rev-vdW-DF2 gives AlH(iPr-amd) adsorbed on Al-terminated θ-CuAl2(001) (iPr-amd: N,N'-diisopropylacetamidinate) a work function change on adsorption (one adsorbate per 1.83 nm²) of -0.37 eV and a highest harmonic wavenumber of the adsorbate of 3044 cm-1.
r2SCAN+rVV10 predicts that octafluorocyclobutane adsorbed on bare Ti(0001) (0.84 intact molecules per nm²) (remark: the slab's magnetism is unchecked; the slab's magnetism is probably much exaggerated; at best metastable, as a reacted form is lower in r2SCAN+rVV10) has a work function change on adsorption of -0.16 eV and a magnitude of the adsorbate's Hirshfeld spin moment of 0.16 μB.
r2SCAN+rVV10 gives CF2 adsorbed on the clean Al(111) surface (0.91 intact molecules per nm²) (remark: at best metastable, as a reacted form is lower in r2SCAN+rVV10) a work function change on adsorption of 0.39 eV.